Calculated properties

Formula; Case; Method; Remark; Lower limit of log10 of the uptake rate on H-terminated Si over that on SiO2 (250 °C); Lower limit of log10 of the uptake rate on H-terminated Si over that on SiO2 (400 °C); Lower limit of log10 of the uptake rate on H-terminated Si over that on SiO2 (550 °C); Upper limit of log10 of the uptake rate on H-terminated Si over that on SiO2 (250 °C); Upper limit of log10 of the uptake rate on H-terminated Si over that on SiO2 (400 °C); Upper limit of log10 of the uptake rate on H-terminated Si over that on SiO2 (550 °C)
2×1 reconstruction of Si(100) saturated with one H per dimer atom, compared against amorphous SiO₂ carrying 4.1 OH per nm²; initial uptake of SnCl4 with no inhibitor, precursor pressure at the surface 10 Pa; transition-state theory on optB88-vdW//r2SCAN+rVV10 (no better than guessing on published processes); "r2SCAN+rVV10 missed its lab check on sticking probabilities; first steps on ideal surfaces, not a film's selectivity; one patch of a glass that a learned potential made; the limits are for a further step that takes 1 s or no time; the slab has a lower form; this approach missed its lab check on selectivity; uptake on H-terminated Si may be too low; uptake on SiO2 may be too low"; -6.4; -5.0; -6.0; -4.2; -3.1; -2.4